At the rev-vdW-DF2 level, the band of the Si-O stretch of OH bonded to Si (mixed with the bend of OH bonded to Si; motion of the slab's own bonds; 6 modes per cell) at the reacting site before the step O-H* + SiMe3(NC4H8) → O-SiMe2(NC4H8)* + CH4 on OH-terminated α-cristobalite SiO2(101) with 4.9 single Si-OH groups per nm² (A_cell = 1.6 nm²) (remark: not checked against measurements) shows a per-cell infrared absorption intensity for light polarized normal to the surface of 400 km/mol.
According to RPBE, V_O near the interface of SiO2 on Si0.5Ge0.5(001), Si0.5Ge0.5 lattice-matched in plane to Si (0.9 Å into the Si0.5Ge0.5 from interface 1, total charge 0, reaction: among the atoms of Si-Si + NH3, a step that breaks N-H and forms Si-H) (remark: one path at one site in one model; a more direct path may be much lower; not checked against measurements) has an Ea (forward) of 0.63 eV and a reverse barrier of 0.73 eV.
According to DD-PBE0 + transition-state theory with r²SCAN prefactors, H_i in a-In-Ga-O (In:Ga = 1:5) (simulation cell of 180 atoms, sample ID 3) (remark: a learned potential made the glass; the activation energy is too high, to judge by measurements) has a log10 of the pre-exponential factor of the diffusion coefficient in cm²/s, q = +1, from 100 to 400 °C of -0.9.
At the HISS level, a nitrogen interstitial defect (N_i) in HZO [Pc] (total magnetic moment 1 μB for q = +4 and 0 μB for q = +3, metastable configuration at q = +3) (remark: one charge is never the lowest (negative U); an unsure charge correction) shows a configuration coordinate displacement ΔQ for the +4/+3 transition of 3.12 amu^½ Å and a maximum displacement of any atom between the q = +4 and q = +3 geometries of 0.40 Å.
At the PBEsol on HSE06 geometries level, F on O's site next to Mg on Al's site in α-Al2O3 [R-3c] (charge -1, spin 1/2, about C1 symmetry, nucleus: O with 4 Al at 1.85 to 1.98 Å, 1.87 Å from the atom with the most spin) (remark: this charge is never the stable one) shows a ¹⁷O isotropic hyperfine coupling constant of -100 MHz, an anisotropic part b of the ¹⁷O hyperfine interaction (A∥ = a_iso + 2b) of -4.23 MHz, a ¹⁷O quadrupole coupling constant of 2.13 MHz and an integrated spin magnetization in the atom's Voronoi volume of 0.055 electrons.
According to HSE06 + one-dimensional multiphonon theory, calcium incorporated on the gallium sublattice (Ca_Ga) in beta-gallium(III) oxide (Ga site type: 6 × O at mean 2.00 Å, spin polarization 1 μB at q = 0 and 0 μB at q = -1) (remark: the host also self-traps holes; from an extrapolated curve; near or past the s-wave limit, so it only shows fast capture; such values missed their lab check badly, and real capture can be far faster) has a σp(T = 300 K) for direct multiphonon capture of a hole at a defect of charge -1 of 1.3e-12 cm², a σp(T = 150 K) for direct multiphonon capture of a hole at a defect of charge -1 of 2.9e-12 cm², a σp(T = 450 K) for direct multiphonon capture of a hole at a defect of charge -1 of 7.8e-13 cm², a direct multiphonon hole capture coefficient at room temperature for the defect in charge state -1 of 7.9e-06 cm³/s and an Ea(σp) near 300 K, q = -1 before capture of -0.03 eV.
According to harmonic transition-state theory on r²SCAN+rVV10//rev-vdW-DF2, the splitting of surface-bound CH3CHCH3 into surface-bound CH3CCH3 and one hydrogen adatom on the nickel/silicon-terminated (010) face of NiSi (b the shortest axis, c the longest) (remark: the same calculation in rev-vdW-DF2 missed its lab check on barriers) has a lg(k_fwd/s⁻¹) at 200 °C of 2.3, a lg(k_fwd/s⁻¹) at 300 °C of 4.2, a lg(k_fwd/s⁻¹) at 400 °C of 5.6 and a base-10 logarithm of the per-site reverse rate constant in s⁻¹ at 300 °C and unit coverages of 2.7.
According to hybrid DFT (HSE06), the hydrogen-zinc pair (H_i–Zn_Sn) in rutile tin dioxide (ground-state structure at each charge state q) (remark: not checked against measurements) has a relaxation volume at charge -1, Fermi level at the top of the valence band of 3.5 Å3, a relaxation volume of the defect with charge -1, electron chemical potential at the CBM of -5.4 Å3, a change in formation energy per unit tensile biaxial strain in the (001) plane for charge state -1 with the Fermi level at the valence band maximum of -85 meV/%, a lowest slope of formation energy vs. tensile strain among defect orientations, uniaxial stress along [100], charge -1, Fermi level at the valence band maximum of -23 meV/% and a formation energy change per unit tensile strain under [100] uniaxial stress, highest value over orientations, q = -1, EF at the valence band maximum of -12 meV/%.